Simulation summary

Crystal & Case & Functional & Remark & Doping-induced shift of the lowest VBM-derived level [eV] & Spectral weight of the lowest sublevel of the split valence band edge [%] & ΔE on doping of the 2nd-lowest split VBM level [eV] & Spectral weight in the next-to-lowest level arising from valence band edge splitting [%] \\
\hline
SiC (polytype 3C, space group F-43m, dopant As, C-site dopant occupancy 3.7%, concentration 1.8×10²¹ cm⁻³) & periodic array of neutral dopants, at the undoped r2SCAN lattice, no spin-orbit coupling & TASK on r²SCAN geometries & not checked against measurements & -0.526 & 16 & 0.128 & 82 \\